NaAgGa2Te4 [I-4], -2.25% biaxial strain in the (001) plane
functional: DFT (PBEsol)
remark: without LO-TO splitting
highest-frequency Γ mode without LO–TO splitting: 204 1/cm

rhombohedral ordered Hg0.25Zn0.75S0.75Se0.25 [No. 160]
functional: BEEF-vdW
remark: without LO-TO splitting
highest-frequency Γ mode without LO–TO splitting: 316 1/cm

TiAuZnAl [F-43m]
functional: SevenNet-l3i5 (machine-learned potential)
remark: without LO-TO splitting
highest-frequency Γ mode without LO–TO splitting: 242 1/cm

tetragonal ordered Cs0.5K0.5MgSb0.25P0.75 [No. 107]
functional: DFT-LDA
remark: without LO-TO splitting
highest-frequency Γ mode without LO–TO splitting: 338 1/cm

rhombohedral Ta-V-Cr compound Ta2V3Cr [No. 166]
functional: HSE06 hybrid DFT
remark: without LO-TO splitting
highest-frequency Γ mode without LO–TO splitting: 391 1/cm

rhombohedral B1 Cl2 O3 Rb1 Zn2 [No. 155]
functional: DFT (PBEsol)
remark: without LO-TO splitting
highest-frequency Γ mode without LO–TO splitting: 1250 1/cm

orthorhombic C4 Si3 W1 [No. 38], (001)-plane biaxial strain: -1.5%
functional: r2SCAN meta-GGA
remark: without LO-TO splitting
highest-frequency Γ mode without LO–TO splitting: 862 1/cm

orthorhombic B3 Ga2 P5 [No. 44]
functional: r2SCAN meta-GGA
remark: without LO-TO splitting
highest-frequency Γ mode without LO–TO splitting: 736 1/cm

cubic Mg-Pt-Cu compound Mg2PtCu [No. 225]
functional: DFT (PBEsol)
remark: without LO-TO splitting
highest-frequency Γ mode without LO–TO splitting: 305 1/cm

trigonal Hg3 Mg3 Se5 Te1 [No. 156]
functional: r2SCAN meta-GGA
remark: without LO-TO splitting
highest-frequency Γ mode without LO–TO splitting: 298 1/cm

orthorhombic ordered Al0.8Ga0.2N [No. 71], (001)-plane biaxial strain: -3.6%
functional: DFT (PBEsol)
remark: without LO-TO splitting
highest-frequency Γ mode without LO–TO splitting: 801 1/cm

monoclinic ordered Rb0.5K1.5N2F [No. 8], at 5 GPa
functional: r2SCAN meta-GGA
remark: without LO-TO splitting
highest-frequency Γ mode without LO–TO splitting: 1961 1/cm